First-principles data

Crystal & Space group & Case & Theory & Remark & Result \\
\hline
AlVSe2Te2 & - & sheet & DFT (PBEsol) & - & electronic DOS in a window of about ±0.2 eV centered on the Fermi energy 0.447 states/eV per atom; DOS spin polarization near E_F 39.18 %; largest local magnetic moment (spin contribution) 0.711 μ_B \\
Sn2GeTe3 & P-3m1 & [0001] axis strained uniaxially by +2% & r2SCAN meta-GGA & - & average volume per atom 30.5 Å³/atom \\
AgZn2GaO4 & P2/m & in the AgCd2GaO4 lattice & DFT (PBEsol) & - & theoretical bandgap energy 0.00 eV \\
LuFeCrO4 & R3m & +3.6% uniaxial strain along [0001], other dimensions held & DFT (PBE) & - & electronic DOS in a window of about ±0.2 eV centered on the Fermi energy 0.669 states/eV per atom; DOS spin polarization near E_F -59.07 %; largest local magnetic moment (spin contribution) 3.698 μ_B; strain energy 10.61 meV/atom; axial stress under uniaxial loading (tensile positive) 7.500 GPa \\
SnCN2 & R-3m & - & DFT (PBEsol) & - & theoretical direct gap E_g,dir 1.415 eV \\
K4CrPtF12 & R-3m & - & PET-OMat-S (machine-learned potential) & without LO-TO splitting & highest-frequency Γ mode without LO–TO splitting 630 1/cm \\
ordered Ge0.5Si0.5O2 & P2_1 & [001] axis strained uniaxially by +0.8% & PBE0@PBE & - & theoretical bandgap energy 6.89 eV \\
ScInAl2S6 & R3 & - & MACE-MPA-0 (machine-learned potential) & - & modulus of rigidity (Hill average) 34.11 GPa; aggregate Young's modulus Y (VRH) 90.35 GPa; elastic stiffness coefficient c11 136.1 GPa; elastic stiffness coefficient c12 69.18 GPa; elastic stiffness coefficient c13 55.90 GPa; elastic stiffness coefficient c33 138.6 GPa \\
lithium scandate & P4_12_12 & - & optB88-vdW & - & theoretical direct gap E_g,dir 4.304 eV \\
molybdenum diselenide & - & sheet, in the MoS2 lattice & r2SCAN+rVV10+SOC & without LO-TO splitting & highest-frequency Γ mode without LO–TO splitting 365 1/cm \\
MoOS & P4/nmm & - & DFT (PBE) & - & average volume per atom 15.5 Å³/atom \\
ordered Cd0.5Hg0.5S & R-3m & - & DFT (PBEsol) & doubtful: it includes the strain energy of another functional's geometry & enthalpy of formation -0.28 eV per atom \\